Simulation summary

## anatase TiO₂ co-doped with 1 Nd on Ti and 1 F on O sites per 16 formula units, most stable arrangement identified, P1 cell fully relaxed at 0 GPa, ideal anatase axis convention with a ≤ b
DFT-LDA results
remark: the same calculation in PBEsol on the r2SCAN+rVV10 structure missed its lab check
ε_∞ along a: 6.31
clamped-ion permittivity along the b axis: 6.57
optical permittivity ε_∞ along c: 5.97